Computed values

According to DD-PBE0 + transition-state theory with r2SCAN prefactors, interstitial H in amorphous In-Ga oxide (In:Ga = 1:1) (mean over samples) (remark: a learned potential made the glass; the activation energy is too high, to judge by measurements) has an activation energy of the defect diffusion coefficient, charge +1, 100–400 °C of 1.45 eV.
According to r2SCAN+rVV10, ZrCp(NMe2)3 adsorbed on amorphous InGaZnO4 with 6.9 OH per nm² (molecular adsorbate, areal density 0.86 nm⁻²) (remark: one small patch, and a learned potential made the glass; the surface is metastable, as it has a lower form; at best metastable, as a reacted form is lower in r2SCAN+rVV10) has a surface preparation energy (distortion to the adsorption geometry) of 1.95 eV, an adsorbate deformation energy of 2.21 eV, an interaction energy of the deformed adsorbate and surface of -5.83 eV and a ΔE$_{c}$,nl on adsorption (nonlocal dispersion term) of -1.26 eV.
According to HSE, yttrium on the molybdenum site ($\mathrm{Y_{Mo}}$) in 2H-MoSe$_{2}$ (using elemental reference phases for the atomic chemical potentials) (remark: a hybrid suits this metal reservoir poorly; not checked against measurements) has a formation energy with the Fermi level at midgap of -0.08 eV, an energetically most favorable charge state, Fermi level halfway between VBM and CBM of -1 e, a formation energy at the VBM for charge state 0 of 0.33 eV, a formation energy at the VBM for charge state -1 of 0.63 eV, a formation energy at the VBM for charge state -2 of 1.39 eV and a formation energy at the VBM for charge state -3 of 2.76 eV.
According to r²SCAN, the boron–oxygen complex ($\mathrm{B_{Si}}$–$\mathrm{O_{i}}$) in zinc-blende Si$_{0.5}$Ge$_{0.5}$ [F$\bar{4}$3m] (ordered alloy, q = -1) (remark: such values missed their lab check; one k-point can split like atoms by about 0.3 eV) has a Si 2p E$_{B}$(defective) − E$_{B}$(pristine) in the initial-state picture for an atom 5.3 Å from the defect centre of -0.15 eV and a Si 2p E$_{B}$(defective) − E$_{B}$(pristine) in the initial-state picture for an atom 5.4 Å from the defect centre of -0.28 eV.